Calculations on an O atom (bonded to 3 Ga; to 3 Ga and 1 Zn without the defect; 3.61 Å from the defect) at an O vacancy (charge +2; the missing O was bonded to 2 In and 2 Zn; nearest metals In at 2.4 Å, Zn at 2.4 Å, Zn at 2.5 Å, In at 2.7 Å and Ga at 3.4 Å) in low-density a-InGaZnO<sub>4</sub> model with ρ = 5.24 g·cm⁻³ with r2SCAN (remark: not checked against measurements; a learned potential made the glass; without the cell's charged background, about 0.2 eV higher per unit of positive charge; with the core hole its sign may differ) yield an O 1s XPS binding energy shift (initial-state approximation) referenced to the mean of all O sites in the defect-free film of 0.93 eV and an initial-state ΔBE(O 1s) vs. the same atom without the defect of 0.06 eV.